Computed values

Q: What does r²SCAN give for tetragonal Pt$_{2}$ScY$_{2}$ [P4/mbm, no. 127]?
A: The shortest Sc–Pt distance is 2.86 angstrom and the shortest Y–Pt distance is 2.89 angstrom.

Q: What does r2SCAN+U shifted to the HSE06 gap give for orthorhombic Mn$_{4}$La$_{2}$Ba$_{2}$O$_{11}$ [Cmmm, no. 65]?
A: The real part of the refractive index for E ∥ a at 589 nm is 2.69, the refractive index n along [010] at λ = 589 nm is 2.47 and the refractive index n$_{c}$ at 589 nm is 2.65.